Simulation summary

DFT (r2SCAN) predicts that monoclinic (P21/c) Hf0.5Zr0.5O2 with Al on 6.25% of the cation sites, Sc on 6.25% of the cation sites and compensating vacancies on 3.12% of the O sites (stress-free, one quasi-random Hf14Zr14Al2Sc2O62 cell) has a mean static k value at fixed strain of 18.7, a minimum principal static dielectric constant (clamped, constant strain) of 15.9, an intermediate principal component of the static permittivity tensor (clamped) of 19.4 and a highest principal static relative permittivity at constant strain of 20.9.
DFT (LDA) gives Hf0.5Zr0.5O2:Bi (Pca2₁, 18.8% cation-site substitution, 4.69% of O sites vacant for charge balance) (stress-free, one quasi-random Hf13Zr13Bi6O61 cell) (remark: the polar phase is strongly distorted) a mean static k value at fixed strain of 28.2, an ε11^S (static, a = long axis) of 26.5, an εb at fixed strain (static) of 29.1 and a static dielectric constant along the polar c axis at fixed strain of 28.9.